Compound, Space group, System, Method, Remark, Result, measured
Ga₂AlP₃, #119, "biaxial ε∥ = +1%, (110) plane", DFT-PBEsol, -, volume per atom 20.4 Å3/atom, -
Sr2IrNiO6, I4/m, at 16 GPa, DFT-PBE, doubtful, magnetic moment per atom 0.47 μB/atom, -
Hg₆S₂Se₃Te, #156, "biaxial ε∥ = -2%, (0001) plane", DFT-r2SCAN, -, perpendicular strain ε⊥ along the (0001) normal 1.786 %, -
Hf₅MoC₄, #164, -, PET-OMat-S (machine-learned potential), -, volume per atom 14.8 Å3/atom, -
FeTi₂S₄, #12, "biaxial ε∥ = +2%, (001) plane", DFT (LDA), -, volume per atom 14.7 Å3/atom, -
Co3PdNi2, P3m1, -, MACE-MPA-0 (machine-learned potential), -, volume per atom 11.8 Å3/atom, -
Li8VO6, R-3, +2% biaxial strain in the (0001) plane, DFT-PBE, -, magnetic moment per atom 0.07 μB/atom, -
Ti2P4Te, P-6m2, -, DFT-PBEsol, -, volume per atom 23.9 Å3/atom, -
Sr₃In₃Si₂TaO₁₄, #150, -, DFT-PBEsol, -, calculated VBM–CBM gap 2.94 eV, -
Th₃In₅, #63, -, DFT-PBEsol, -, calculated VBM–CBM gap 0.00 eV, -
Cu₂NiAg, #216, -, DFT-PBE, -, density 9.243 g/cm^3; average nearest-neighbour interatomic distance 2.578 Å; unit cell dimension a 5.953 Å; average distance from the Ag site to its 8 nearest neighbors 2.578 Å, -
beta-Sn₃N₄, -, -, PET-MAD-S 1.6 (machine-learned potential), -, C44 31.28 GPa, -
MnAl₂O₄ spinel, -, "biaxial ε∥ = -1.6%, (001) plane", DFT-r2SCAN, -, volume per atom 9.7 Å3/atom, -
HfSnS3Se, Cm, +1% biaxial strain in the (001) plane, rev-vdW-DF2, -, volume per atom 23.9 Å3/atom, -
Ga₂AlSbAs₂, #156, "ε_[11-20] = -2%, uniaxial", DFT-PBE, -, mean lateral strain ε_lat 0.473 %, -
Rb₄ZrSe₄, #215, "biaxial ε∥ = +1%, (110) plane", PET-OMat-S (machine-learned potential), -, strain-induced change in total energy 0.539 meV per atom; average in-plane stress (σxx + σyy)/2 (tensile > 0) 0.216 GPa, -
Pb₃HfZrSnO₉, #156, -, DFT-PBEsol, -, conduction-band effective mass 0.35 m_e, -
Cu, #225, -, optB86b-vdW, -, incompressibility 151 GPa, "bulk modulus 140 GPa (293 K, soft)"
CaMgS2, P4/mmm, -, DFT-PBEsol, without LO-TO splitting, top zone-centre optical mode 322 cm⁻¹, -
NbMoO5, Amm2, -2.25% biaxial strain in the (001) plane, DFT-PBEsol, -, d_max from Nb to its first coordination shell 1.999 Å; perpendicular strain ε⊥ along the (001) normal 2.231 %, -
ordered Sn₀.₅Ge₀.₅O₂, #119, "ε_[001] = +2.4%, uniaxial", PBE+D3(BJ), -, lowest q = 0 optical phonon frequency ν_opt (minus sign if imaginary) 138.0 cm⁻¹, -
β-MgH₂, #205, -, DFT-PBEsol, without LO-TO splitting, top zone-centre optical mode 1287 cm⁻¹, -
MgReSbBi, #139, -, LAK, -, density of states within about 0.2 eV of the Fermi energy 0.661 states/eV per atom, -
CdHgS2, P-4m2, "-2.25% biaxial strain in the (001) plane, other dimensions held", GW (G0W0 from PBE), -, calculated minimum vertical band gap 0.790 eV, -